First-principles data

TiGeO4 (Cmmm) | r²SCAN | high-frequency dielectric constant ε∞ (r2SCAN) 5.38
melilite-type Be2Y2GeO7 | r²SCAN | high-frequency dielectric constant ε∞ (r2SCAN) 3.53
LiVO3 (lithium metavanadate) (P2_1/c) | r²SCAN | high-frequency dielectric constant ε∞ (r2SCAN) 3.68
CaGa6Te10 (C2) | r²SCAN | high-frequency dielectric constant ε∞ (r2SCAN) 8.25
ordered Mg0.5Cd0.5SiP2 (I-4) | r²SCAN | high-frequency dielectric constant ε∞ (r2SCAN) 8.64
SbSiTe3 (R-3) | r²SCAN | high-frequency dielectric constant ε∞ (r2SCAN) 13.73
Mg3Ba2H10 (C2/m) | r²SCAN | high-frequency dielectric constant ε∞ (r2SCAN) 4.08
ZnMg2Se2S (Cmc2_1) | r²SCAN | high-frequency dielectric constant ε∞ (r2SCAN) 4.63
perovskite TmLaO3 | r²SCAN | high-frequency dielectric constant ε∞ (r2SCAN) 4.26
Er2Si4CN6 (P2_1/c) | r²SCAN | high-frequency dielectric constant ε∞ (r2SCAN) 5.19
Lu2Ba2O5 (Ima2) | r²SCAN | high-frequency dielectric constant ε∞ (r2SCAN) 3.79
InCdSbTe (Pmn2_1) | r²SCAN | high-frequency dielectric constant ε∞ (r2SCAN) 10.60
Bi2TeS2 (R3m) | r²SCAN | high-frequency dielectric constant ε∞ (r2SCAN) 14.99
Sn2Ga2S5 (Pna2_1) | r²SCAN | high-frequency dielectric constant ε∞ (r2SCAN) 7.35
Zn2MgSe3 (Cc) | r²SCAN | high-frequency dielectric constant ε∞ (r2SCAN) 5.57
pyrochlore-type lanthanum zirconate | r²SCAN | high-frequency dielectric constant ε∞ (r2SCAN) 4.46